Simulation summary

Mn2Cl2BrI (space group Cm), neutral Cl vacancy (site 1 of 2), 24-atom cell; hybrid DFT (HSE06) (remark: doubtful: the cell, or its vacuum, may be too small for this result); calculated maximum bandgap in the neighbourhood of the Fermi energy: 1.769 eV; calculated occupied-unoccupied gap: 1.390 eV